Computed values

## freestanding (100)-oriented antipolar Pbca Hf0.5Zr0.5O2 thin film with a thickness of 6 cation layers, 10.0 × 5.2 × 5.1 Å indexing cell, Hf,Zr alternating planes, 2 N for 3 O, 1× on each face per 27 Å²
HSE06 on r²SCAN+rVV10 geometries results
remark: not checked against measurements; the bare film is only metastable
substitution energy relative to the bare film per 3 O replaced with 2 N, with NH3 as reactant and H2O as product (negative if favourable): 4.573 eV
ionisation potential shift relative to the clean slab (measured from the bulk valence band maximum, averaged over the two faces): -1.10 eV

## a free-standing (100) film of 6 cation layers cut from antipolar orthorhombic (Pbca) ZrO2, indexed on a 10.1 × 5.3 × 5.1 Å cell, with 2 × (O added as a peroxide) on each face per 27 Å² cell
r²SCAN+rVV10 results
remark: not checked against measurements; the bare film is only metastable
chemisorption energy per O from O2 as a peroxo species on the bare film (negative when favoured): 0.090 eV
ionisation potential shift relative to the clean slab (measured from the bulk valence band maximum, averaged over the two faces): 1.66 eV